Calculated properties

crystal & functional & remark & result \\
\hline
hexagonal BN (0001) with a pyrochlore Bi2Ru2O7 (111) overlayer & r²SCAN+rVV10 & - & shortest distance across 2.93 Å; interface dipole 0.40 eV \\
rhombohedral Bi (0001) with a body-centered cubic Nb (110) overlayer & r²SCAN+rVV10 & - & work of separation 1.42 J/m²; shortest distance across 2.81 Å; contact potential 0.61 eV \\
Rh(001) on CuAlO2(01−12) (delafossite structure) & r²SCAN+rVV10 & this method failed a lab check: a work of adhesion's change between two substrates & work of separation 1.66 J/m²; work of adhesion (at most twice the metal's surface energy) 1.66 J/m²; contact angle 117 degrees \\
SiC (110) (F-43m) with a cubic NbO (100) overlayer & r²SCAN+rVV10 & this method failed a lab check: work of separation & work of separation 4.19 J/m² \\
Pnma NiSi(011) on Fm-3m YH2(111) & r²SCAN+rVV10 & - & work of separation 2.21 J/m²; shortest distance across 1.77 Å; contact potential 1.99 eV \\
CrHf in contact with Al2O3 & r²SCAN with HSE06 band edges & a learned potential made the glass; doubtful & hole barrier 4.80 eV \\
AgNbO3/AgTaO3 on SrTiO3(001) & a dielectric-dependent hybrid+SOC & this method failed a lab check: barrier for electrons & electron barrier from the first layer into the second 0.792 eV \\
Tl (0001) on HfN (001) & r²SCAN+rVV10 & - & work of separation 1.35 J/m²; work of adhesion (at most twice the metal's surface energy) 0.94 J/m²; contact angle 0 degrees; spacing 2.91 Å \\
BaZrxSn1−xO3 (x = 0.75)/PbSnO3 heterojunction, (001) orientation, at the in-plane lattice constant of BaZr0.75Sn0.25O3 & a dielectric-dependent hybrid+SOC & this method failed a lab check: barrier for electrons & electron barrier from the first layer into the second -1.857 eV \\
tetragonal ZnGeP2 (100)/cubic ZnS (100) heterojunction, fit 2 & r²SCAN+rVV10 with dielectric-dependent hybrid r²SCAN band edges & not checked against measurements & valence offset (film less substrate) 1.08 eV; conduction offset (film less substrate) -1.00 eV \\
cubic Ag2O (110) with a cubic ZnSe (110) overlayer & r²SCAN+rVV10 & - & work of separation 1.08 J/m²; shortest distance across 1.92 Å; interface dipole 0.87 eV \\
hexagonal Nb4AlC3 (0001) with a hexagonal Nb2GaC (0001) overlayer & r²SCAN+rVV10 & - & work of separation 5.55 J/m²; shortest distance across 3.08 Å; contact potential 0.16 eV \\
cubic SrTl (110)/hexagonal InN (11-20) stack & r²SCAN+rVV10 with HSE06 band edges & this method failed a lab check: a barrier's change between two metals on one substrate & electron barrier -0.64 eV; hole barrier 1.33 eV \\
K0.5Ag0.5TaO3/K0.5Na0.5NbO3 on K0.5Ag0.5TaO3(001) & a dielectric-dependent hybrid+SOC & - & hole barrier from the first layer into the second 0.096 eV; calculated first layer's gap 3.584 eV; calculated second layer's gap 3.019 eV \\
rhombohedral MoS2 (0001) with a monoclinic TaSe3 (001) overlayer & r²SCAN+rVV10 & this method failed a lab check: work of separation & work of separation 0.27 J/m² \\
tetragonal BaTiO3 (110) with an orthorhombic SrSn (010) overlayer & r²SCAN+rVV10 & - & shortest distance across 2.31 Å; interface dipole -1.57 eV \\